{"compound": "PdPtSn", "space_group": "P63/mmc, hexagonal", "method": "r²SCAN", "resistivity–mean free path product along the worst axis [×10⁻¹⁶ Ω m²]": 12.3}
{"compound": "Ni2RhPt8", "space_group": "P-1, triclinic", "method": "r²SCAN", "volume [Å3/atom]": 14.5}
{"compound": "Ni4IrPd3", "space_group": "I4/mmm, tetragonal", "method": "r²SCAN", "color coordinate L*": 87, "a*": 1, "color parameter b*": 4, "CIELAB chroma C*": 4}
{"compound": "NH4Te2·NH3", "space_group": "P1, triclinic", "method": "r2SCAN+rVV10", "ΔH_f [eV per atom]": -0.28}
{"compound": "Hf3ZrS8", "space_group": "R-3m, rhombohedral", "method": "r2SCAN+rVV10", "energy spacing of the two uppermost valence bands [eV]": 0.00}
{"compound": "RaMn(SO4)2", "space_group": "C2/m, monoclinic", "method": "r2SCAN+U", "net magnetic moment μ [μ_B/atom]": 0.00}
{"compound": "Fe5Co2", "space_group": "C2/m, monoclinic", "method": "r²SCAN", "J_s [T]": 2.48, "electron spin polarisation at ε_F [%]": -34}
{"compound": "La2Cu2Si", "space_group": "Cmmm, orthorhombic", "method": "r²SCAN", "wavelength of the reflectance dip [nm]": 620, "R at the reflectance dip [%]": 50}
{"compound": "Ba2SrPd4Sn3", "space_group": "P-4m2, tetragonal", "method": "r²SCAN", "real permittivity ε′ at 633 nm": -4.1, "optical dielectric constant (imaginary part, 633 nm)": 9.6}
{"compound": "1T-MoS2", "space_group": "P-3m1, trigonal", "method": "r2SCAN+rVV10", "Im ε_inter at ħω = 3 eV": 6.3, "Im ε_inter at ħω = 5 eV": 12}
{"compound": "La5Ir2Ag", "space_group": "I4/mcm, tetragonal", "method": "r²SCAN", "average Bader volume per La atom [Å³]": 26.5, "average Bader volume per Ir atom [Å³]": 30.7, "average Bader volume per Ag atom [Å³]": 37.7}
{"compound": "Bi4SiTe7", "space_group": "P-3m1, trigonal", "method": "r2SCAN+rVV10", "per-atom electron population of the occupied Te(5p) states": 4.3, "occupied Te 5p band centre relative to the VBM [eV]": -2.47}